Simulation summary

compound	system	theory	average Zr–O(ligand) bond length [Å]	average Zr–O distance to the hydroxo ligands [Å]	mean zirconium–oxygen distance for inner-sphere water ligands [Å]	number of solute–outer water hydrogen bonds with the solute as donor	count of accepted hydrogen bonds from outer-sphere water
water-solvated [Zr(SO3)(OH)2(H2O)4] complex	dodecahedral, singlet, ligand bound by 2 O; ligand, in any protonation state: sulfite	B3LYP-D4/C-PCM with 12 explicit outer waters	2.279	2.059	2.321	8	7